Q: What does rev-vdW-DF2 give for acac adsorbed on Rh(111) (acac: acetylacetonate)?
A: The d(C_ads–Rh_surf), shortest is 2.10 Å, the d(O_ads–Rh_surf), shortest is 2.04 Å, the maximum C–C bond distance in the adsorbate is 1.51 Å and the r_max(C–O), adsorbate-internal bonds is 1.39 Å.

Task: estimate the rev-vdW-DF2 result for CH2NH adsorbed on Al/Rh-terminated RhAl(110).
Answer: d(C_ads–Rh_surf), shortest 2.15 Å, d(N_ads–Al_surf), shortest 1.91 Å, d(N_ads–Rh_surf), shortest 2.21 Å, intramolecular C–H bond length of the adsorbed species 1.10 Å, intramolecular C–N bond length of the adsorbed species 1.46 Å and intramolecular N–H bond length of the adsorbed species 1.03 Å